AM05 gives ScAuO$_2$ (space group R-3m) (+3% biaxial strain in the (0001) plane) a theoretical smallest valence-to-conduction band gap at the same k-point of 2.107 eV.
HSE06 gives Ge$_3$O$_4$ (space group P2$_1$/c) (-0.75% uniaxial strain along [001]) a theoretical smallest valence-to-conduction band gap at the same k-point of 3.485 eV.